Simulation summary

crystal	space group	method	cell volume per atom [Å^3/atom]
CsO2I	C2/c	r²SCAN	24